ZrPd3 in I4/mmm, (100) surface, 7.9 Å film | r2SCAN | surface energy: 1.99 J m-2